DFT results

PbZnSe2 [P3m1, #156] by PET-OMat-S (machine-learned potential) (remark: without LO-TO splitting) → top zone-centre optical mode 188 cm^-1
Sc2InAl2N5 [R-3m, #166], +1% uniaxial strain along [0001] by GGA-PBE → average volume per atom 10.8 Å3/atom